DFT results

Compound  Space group  System  Method  Result
Fe<sub>2</sub>NbSe<sub>3</sub>  P2<sub>1</sub>/m  -  r²SCAN+rVV10  atomic volume 20.5 Å³/atom
Ag5GaBr8  I-4m2  -  r²SCAN+rVV10  m<sub>e</sub>* in the ab plane 0.43 m₀; electron effective mass along the c axis 0.42 m₀
BaCaCl<sub>6</sub>K<sub>2</sub>  P2<sub>1</sub>/c  -  r²SCAN+rVV10 shifted to the HSE06 gap  photon energy hν at the 1 per micron onset of direct absorption 6.88 eV; theoretical E<sub>onset</sub> − E<sub>g</sub> 0.10 eV; photon energy hν at the 10 per micron onset of direct absorption 7.40 eV; linear absorption coefficient (direct transitions, 589 nm) 0.00 per μm; ideal PCE at 0.5 μm absorber thickness (direct transitions only) 0.0 %
AuSn<sub>3</sub>Sr  I4mm  -  DFT-r2SCAN  formation enthalpy -0.44 eV/atom
InOSc<sub>3</sub>  Cmcm  -  DFT-r2SCAN  CIE 1976 lightness 79; CIELAB a* -4; b* 8; C*<sub>ab</sub> 9
CdNiO<sub>4</sub>Sn  Imma  -  r²SCAN+U  average spin moment m<sub>s</sub> per Ni site including the moments it induces 2 μ_B
MnPdRhSn  I-4m2  -  DFT-r2SCAN  EFG V<sub>zz</sub> (Pd) -1.84 ×10²¹ V/m²; asymmetry parameter of the electric field gradient at Pd 0.44; Pd quadrupolar coupling magnitude 29.4 MHz; maximum palladium nuclear quadrupole resonance (NQR) frequency 8.52 MHz; EFG V<sub>zz</sub> (Sn) 1.23 ×10²¹ V/m²; asymmetry parameter of the electric field gradient at Sn 0.00
Cl<sub>2</sub>INY<sub>2</sub>  C2/m  -  r²SCAN+rVV10  m<sub>h</sub>* (DOS) 7.1 m₀; N<sub>v</sub> at 300 K 4.7e+20 cm^-3; energy separation ΔE to the next valence band 0.22 eV
FeLa<sub>3</sub>NiS<sub>7</sub>  P6<sub>3</sub>  -  DFT-r2SCAN  C<sub>11</sub> 107 GPa; C<sub>12</sub> 36.1 GPa; C<sub>13</sub> 47.6 GPa; C<sub>33</sub> 52.0 GPa; C<sub>44</sub> 31.9 GPa
BaPd<sub>6</sub>Sb<sub>4</sub>  P-6m2  -  DFT-r2SCAN  D(E<sub>F</sub>) 0.42 per eV per atom
zirconium tetrafluoride (ZrF<sub>4</sub>)  I4<sub>1</sub>/amd  -  r²SCAN + spin-orbit coupling  spin splitting ΔE<sub>VB</sub> 0.00 meV; linear-in-k valence-band spin-splitting parameter 0.00 eV Å; conduction-electron spin splitting 0.00 meV; spin-splitting coefficient α<sub>CB</sub> 0.00 eV Å
NiPtRhRu  I-4m2  -  DFT-r2SCAN  closest Ni–Ru contact distance 2.65 angstrom; closest Rh–Pt contact distance 2.65 angstrom
KO<sub>6</sub>Te<sub>2</sub>  C2/m  -  r²SCAN shifted to the HSE06 gap  theoretical E<sub>onset</sub> − E<sub>g</sub> 0.26 eV; photon energy hν at the 10 per micron onset of direct absorption 4.06 eV; linear absorption coefficient (direct transitions, 589 nm) 0.00 per μm; ideal PCE at 0.5 μm absorber thickness (direct transitions only) 7.4 %
Ba6MgAg2  Immm  -  DFT-r2SCAN  mean Bader atomic volume of barium 42.3 Å³; mean Bader atomic volume of magnesium 64.6 Å³; mean Bader atomic volume of silver 44.9 Å³
Cu<sub>3</sub>F<sub>12</sub>Fr<sub>2</sub>Zr  R-3m  -  DFT-r2SCAN  Cu spin moment magnitude (with SOC) 0.75 μ_B; spin contribution to the total magnetic moment with SOC 1.00 μB per formula unit
CaGaZn  C2/m  -  DFT-r2SCAN  ħω_p (intraband, unscreened) 4.26 eV; lowest principal unscreened plasma frequency 3.53 eV; ħω of the lowest plasmon 12.77 eV; plasmonic FOM (−Re ε/Im ε) at 633 nm 0.02; solar energy absorption of an opaque layer 42 %; visible transmittance T<sub>vis</sub> at a film thickness of 10 nm 19 %
La<sub>2</sub>O<sub>2</sub>P<sub>2</sub>PdRh  P-4m2  -  DFT-r2SCAN  reflection dip wavelength λ<sub>dip</sub> 740 nm; reflectance at the dip minimum 15 %
La5Ru2Pt  I4/mcm  99Ru Mössbauer spectrum  DFT-r2SCAN  Ru Mössbauer shift δ (w.r.t. Ru metal) 0.17 mm/s; signed quadrupole coupling constant (QCC) of Ru -0.42 mm/s; EFG V<sub>zz</sub> (Ru) -5.41 ×10²¹ V/m²; asymmetry parameter of the electric field gradient at Ru 0.34
Cs4Ga5Al  C2  -  r²SCAN shifted to the HSE06 gap  refractive index for 589 nm light polarised parallel to the b-axis 3.36; refractive index at 589 nm in a direction 16° from the a axis 3.49; refractive index at 589 nm at 25° to the c axis 3.95
AgNiO<sub>4</sub>Pt  Imma  -  r²SCAN+U  EFG V<sub>zz</sub> (Ag) 2.72 ×10²¹ V/m²; asymmetry parameter of the electric field gradient at Ag 0.81; EFG V<sub>zz</sub> (Ni) 1.76 ×10²¹ V/m²; asymmetry parameter of the electric field gradient at Ni 0.88; Ni quadrupolar coupling magnitude 6.91 MHz; maximum nickel nuclear quadrupole resonance (NQR) frequency 3.87 MHz
NP<sub>2</sub>V<sub>6</sub>  C2/m  -  DFT-r2SCAN  Im ε<sub>inter</sub> at ħω = 0.5 eV 85; Im ε<sub>inter</sub> at ħω = 0.75 eV 58; Im ε<sub>inter</sub> at ħω = 1 eV 42; Im ε<sub>inter</sub> at ħω = 1.25 eV 35; Im ε<sub>inter</sub> at ħω = 1.5 eV 32; Im ε<sub>inter</sub> at ħω = 2 eV 25
CaCl<sub>6</sub>Sn  C2/m  -  r²SCAN+rVV10  electron effective mass along the c axis 0.56 m₀; electron effective mass perpendicular to the bc plane 0.69 m₀; electron effective mass along the b axis 1.2 m₀
I<sub>4</sub>InNaTl<sub>2</sub>  P2/m  -  r²SCAN+rVV10  energy separation ΔE to the next valence band 1.88 eV
Cu<sub>2</sub>Pd<sub>9</sub>Ti  P4/mmm  -  DFT-r2SCAN  atomic volume 14.4 Å³/atom
Cs<sub>5</sub>F<sub>9</sub>Pa  Cmc2<sub>1</sub>  -  DFT-r2SCAN  Pa spin moment magnitude (with SOC) 0.76 μ_B; spin contribution to the total magnetic moment with SOC 0.94 μB per formula unit
K2Li2ZrS4  C2/m  -  r²SCAN shifted to the HSE06 gap  refractive index in the long-wavelength limit 2.24; high-frequency dielectric constant ε<sub>∞</sub> 5.02; refractive index n (λ = 589 nm) 2.44; optical anisotropy Δn in the long-wavelength limit 0.145; 589 nm birefringence 0.252; photon energy hν at the 1 per micron onset of direct absorption 2.33 eV
EuRh(PO4)2  C2/m  -  DFT-r2SCAN  D(E<sub>F</sub>) 0.55 per eV per atom
BaBiSn  Immm  -  r²SCAN+rVV10  Sn–Sn nearest-neighbor distance 2.86 angstrom; closest Sn–Bi contact distance 3.03 angstrom; closest Ba–Bi contact distance 3.80 angstrom
AuBa<sub>2</sub>In<sub>4</sub>Zn<sub>3</sub>  P-4m2  -  DFT-r2SCAN  PDOS(E<sub>F</sub>) of barium 5d orbitals per eV per atom of Ba 0.66; PDOS(E<sub>F</sub>) of gold 5d orbitals per eV per atom of Au 0.11; PDOS(E<sub>F</sub>) of zinc 3d orbitals per eV per atom of Zn 0.010; PDOS(E<sub>F</sub>) of indium 5s orbitals per eV per atom of In 0.058; PDOS(E<sub>F</sub>) of indium 5p orbitals per eV per atom of In 0.59
FeTa<sub>3</sub>  P4/mmm  -  DFT-r2SCAN  ρ × λ (worst axis) 28.9 ×10⁻¹⁶ Ω m²
Ca<sub>6</sub>InPt<sub>2</sub>  Immm  -  DFT-r2SCAN  saturation magnetic polarisation J<sub>s</sub> 0.029 T; spin polarisation at the Fermi level -16 %
Ag<sub>5</sub>InSn<sub>2</sub>  I4/mmm  -  DFT-r2SCAN  reflection dip wavelength λ<sub>dip</sub> 550 nm; reflectance at the dip minimum 69 %